Co4N (No. 221), N-site Se, 1/8 substitution | HSE06 hybrid DFT | net spin magnetic moment per cell: 56.37 μB | maximum local spin moment: 2.199 μB
HfAuN (No. 166), (10-11) surface plane, 12.1 Å thick film | HISS (remark: doubtful: the cells may differ in a second way, such as a distortion that only some of them made, so their differences needn't come from the stated change) | E_vac − E_CBM: 4.25 eV